| Compound | Symmetry | Theory | Formation energy [eV per atom] |
|---|---|---|---|
| Li2YInSeS3 | Pm, monoclinic | AM05 | -1.29 |